DFT results

DFT (r2SCAN) run on Ir-Cu compound IrCu₃ (space group Pmm2) finished: electron-phonon coupling constant λ = 0.364, electron mean free path at 300 K = 7.507 nm
DFT (LDA) run on Mg₄HgS₂Se₃ (space group R3m), [112̄0]–[0001] shear strain: +2.4% finished: calculated Eg (direct) = 0.606 eV
DFT (LDA) run on TiGeO₄ (space group I4̄m2), +2% biaxial strain parallel to (001) finished: strain energy Es = 7.908 meV/atom, average in-plane normal stress (+ tensile, − compressive) = 5.589 GPa
TPSS run on strontium rhodium phosphide SrRh₂P₂ (space group I4/mmm) finished: D(E) averaged from about 0.2 eV below to about 0.2 eV above EF = 0.570 states/eV per atom